Computed values

With harmonic transition-state theory on RPBE//rev-vdW-DF2, we obtain for the reaction RuO4* → RuO3* + O* on Ru(10-15) precovered with 14.8 H per nm² (1.35 nm² cell) (remark: the layer rearranges into a higher form than its reference, and a lower one may exist; the layer has a lower arrangement that the search missed; may be too fast, as any rise to the separated fragments isn't counted; further bonds break past the saddle) a log₁₀ of the forward rate constant kf (s⁻¹) at 200 °C of 10.5, a log₁₀ of the forward rate constant kf (s⁻¹) at 300 °C of 10.8 and a log₁₀ of the forward rate constant kf (s⁻¹) at 400 °C of 11.1.
With RPBE//rev-vdW-DF2, we obtain for the splitting of Ni(CH2CHCH2)(CH2CHCH)* into Ni(CH2CHCH2)* and CH2CHCH* on the NiAl(100) surface with aluminum as the outermost layer an activation barrier relative to the adsorbed reactant of 0.59 eV.
Calculations on a S–Sr defect pair (S_{O}–Sr_{Hf}) in monoclinic HfO2 (P21/c, No. 14) (charge -1, spin 1/2, on the O site with 3 Hf at a mean 2.08 Å, about C1 symmetry, nucleus: O with 3 Hf at 2.07 to 2.20 Å and 1 Sr at 2.42 Å, 3.02 Å from the atom with the most spin) with r2SCAN on HSE06 geometries (remark: this charge is never the stable one) yield an e²qQ/h for ¹⁷O of 0.96 MHz and a N↑ − N↓ in the atom's Voronoi cell of 0.030 electrons.
With DD-r2SCAN, we obtain for an Y-for-Ca substitution (Y_{Ca}) in CaF2 (Fm-3m, No. 225) (overall spin moment 0 μB when the defect charge is +1, 1 μB when it is 0) (remark: one charge is never the lowest (negative U); such values missed their lab check) a vertical photoionization energy for electron emission from charge state 0 of 3.36 eV and a vertical optical emission energy, defect to valence band, charge 0 before capture of 9.40 eV.
With DFT-r2SCAN, we obtain for an O atom (bonded to 3 In and 1 Zn; 3.77 Å from the defect) at an O vacancy with one H 3.4 Å away (charge -1; as H on metal; the missing O was bonded to 3 In and 1 Zn; the metals nearest to the vacant site are In at 1.7 Å, Zn at 2.0 Å, Zn at 2.2 Å, Zn at 2.7 Å and Zn at 3.0 Å) in In-Zn-O in the amorphous phase (In:Zn at. ratio 1:3) (remark: such values missed their lab check; a learned potential made the glass; it may ionize in a larger cell; metals trap two of the electrons, and in HSE06 such forms are almost never as stable as charge +1; the sign means little, as η is near 1) an electric quadrupole coupling constant C_Q of the O-17 nucleus of -3.80 MHz and an EFG asymmetry parameter η of 0.97.
With RPBE ΔSCF on r2SCAN+rVV10 geometries, we obtain for an Al atom (in C2H6Al; bonded to 2 C, and to 2 O of the surface) of the adsorbed product of the step O-H* + AlMe3 → O-AlMe2* + CH4 on TiN(111) slab capped by a complete O plane in place of the next N plane, with one O–H bond per three capping O atoms (areal coverage of 1.08 per square nanometer) (remark: its lab check passed, but had no case like this; an idealized termination; its calibration, in a metal, may not carry over; the product may have lower forms) an Al 2p3/2 core-level binding energy (CLBE, Fermi-level reference, aligned to one measured peak) of 73.64 eV.
With optB86b-vdW on r2SCAN geometries, we obtain for Sb migration by the vacancy mechanism in IrAl (Pm-3m) (on Ir's site, paired with a vacancy of Ir) (remark: not checked against measurements; an upper bound; activation energies built on it missed their lab check) an Em (3D) of 3.80 eV and a highest transition-state energy among the impurity hops, referenced to the ground-state impurity–vacancy complex of 1.18 eV.
With DD-r2SCAN, we obtain for a Zn vacancy defect (Vac_{Zn}) in cubic ZnS (overall spin moment 0 μB when the defect charge is 0, 1 μB when it is -1) (remark: one charge is never the lowest (negative U)) a (0/-) defect level above the top of the valence band of 1.05 eV and a (0/-) defect level below the bottom of the conduction band of 2.89 eV.
Calculations on a Ga atom (bonded to 4 O at 1.83 to 1.88 Å) in amorphous In-Ga-Zn oxide (In:Ga:Zn = 4:1:1) (defect-free, quenched sample 7) with DFT-r2SCAN (remark: such values missed their lab check; a learned potential made the glass) yield a ⁷¹Ga quadrupolar coupling constant C_Q of 11.5 MHz and an EFG asymmetry parameter η of 0.29.
Calculations on the surface reaction Si2H6(ads) → 2 SiH3(ads) on Si-terminated Mo3Si(110) with 3.7 N(CH3)2 per nm² coadsorbed (supercell area of 1.35 nm²) with RPBE//rev-vdW-DF2 (remark: not checked against measurements; the layer rearranges into a higher form than its reference, and a lower one may exist; an adsorbate has partly split; an adsorbed state may be short-lived; the search may have missed a lower arrangement of the layer) yield a ΔrE for separately adsorbed species of 0.72 eV.
With r2SCAN+rVV10 with HSE06 band edges, we obtain for interstitial Mn in Ge4Se3S (P-1) (an ordered alloy, in the growth that favours it most, with chemical potentials relative to the elements of -1.8 eV for Mn) (remark: a lower state may be missing; not checked against measurements) an E_form at the VBM (q = +2) of 1.05 eV, an E_form at the VBM (q = +1) of 1.72 eV, an E_form at the VBM (q = 0) of 2.64 eV and a formation energy ΔEf with the Fermi level at the center of the bandgap of 2.44 eV.
Calculations on a Zn atom (bonded to 4 O; to 5 O without the defect; 2.33 Å from the defect) at an O vacancy (charge 0; the missing O was bonded to 2 Ga and 2 Zn; nearest metals Zn at 2.1 Å, Ga at 2.2 Å, Ga at 2.2 Å, Zn at 2.3 Å and Ga at 3.5 Å) in Ga-Zn-O in the amorphous phase (Ga:Zn at. ratio 2:1) with LAK on r2SCAN geometries (remark: such values missed their lab check; a learned potential made the glass) yield a ⁶⁷Zn quadrupole coupling constant (C_Q) of -24.3 MHz.